DFT results

Formula & Symmetry & Theory & Result \\
\hline
BaMn$_{2}$Ti$_{2}$O$_{7}$ & Imm2 & r2SCAN+U & average Bader volume per Ba atom 23.2 Å3; average Bader volume per Mn atom 10.8 Å3; average Bader volume per Ti atom 7.5 Å3; average Bader volume per O atom 14.4 Å3 \\
HgWO3F2 & P21/m & r2SCAN & average Bader volume per Hg atom 19.9 Å3; average Bader volume per W atom 8.8 Å3; average Bader volume per O atom 16.3 Å3; average Bader volume per F atom 14.5 Å3 \\
Cs$_{3}$Ca$_{2}$HgF$_{9}$ & P$\bar{3}$m1 & r2SCAN & average Bader volume per Cs atom 32.9 Å3; average Bader volume per Ca atom 11.4 Å3; average Bader volume per Hg atom 17.6 Å3; average Bader volume per F atom 15.7 Å3 \\
Ir2InB2 & Fddd & r2SCAN & average Bader volume per Ir atom 18.7 Å3; average Bader volume per In atom 16.2 Å3; average Bader volume per B atom 7.8 Å3 \\
PdAu$_{14}$Sb & Amm2 & r2SCAN & average Bader volume per Pd atom 16.1 Å3; average Bader volume per Au atom 17.8 Å3; average Bader volume per Sb atom 18.0 Å3 \\
Sn$_{8}$Sb$_{3}$ & R$\bar{3}$m & r2SCAN+rVV10 & average Bader volume per Sn atom 27.3 Å3; average Bader volume per Sb atom 31.4 Å3 \\
SrYPd$_{2}$P$_{2}$ & P$\bar{3}$m1 & r2SCAN & average Bader volume per Sr atom 18.4 Å3; average Bader volume per Y atom 14.7 Å3; average Bader volume per Pd atom 21.7 Å3; average Bader volume per P atom 22.9 Å3 \\
Ba3Pd3Zn8 & Immm & r2SCAN & average Bader volume per Ba atom 27.9 Å3; average Bader volume per Pd atom 22.7 Å3; average Bader volume per Zn atom 19.6 Å3 \\
K$_{2}$Cu$_{3}$As$_{4}$O$_{12}$ & C2/m & r2SCAN+U & average Bader volume per K atom 19.2 Å3; average Bader volume per Cu atom 10.3 Å3; average Bader volume per As atom 12.0 Å3; average Bader volume per O atom 14.6 Å3 \\
BaCaLa$_{2}$Pt & P4/mmm & r2SCAN & average Bader volume per Ba atom 42.7 Å3; average Bader volume per Ca atom 19.9 Å3; average Bader volume per La atom 44.8 Å3; average Bader volume per Pt atom 47.5 Å3 \\
V5Mo2Al & I4/mmm & r2SCAN & average Bader volume per V atom 12.0 Å3; average Bader volume per Mo atom 18.9 Å3; average Bader volume per Al atom 13.9 Å3 \\
Cu$_{2}$CrO$_{4}$ & I4$_{1}$/amd & r2SCAN+U & average Bader volume per Cu atom 9.1 Å3; average Bader volume per Cr atom 8.2 Å3; average Bader volume per O atom 11.9 Å3 \\
HfTiMn2 & P4/mmm & r2SCAN & average Bader volume per Hf atom 16.1 Å3; average Bader volume per Ti atom 12.2 Å3; average Bader volume per Mn atom 18.5 Å3 \\
DyCr$_{4}$Al$_{8}$ & I4/mmm & r2SCAN & average Bader volume per Dy atom 17.4 Å3; average Bader volume per Cr atom 16.7 Å3; average Bader volume per Al atom 15.8 Å3 \\
AgIn6Sn2 & C2/m & r2SCAN & average Bader volume per Ag atom 22.8 Å3; average Bader volume per In atom 26.6 Å3; average Bader volume per Sn atom 28.9 Å3 \\
NiPtCuIn & F$\bar{4}$3m & r2SCAN & average Bader volume per Ni atom 11.6 Å3; average Bader volume per Pt atom 19.1 Å3; average Bader volume per Cu atom 11.3 Å3; average Bader volume per In atom 14.5 Å3 \\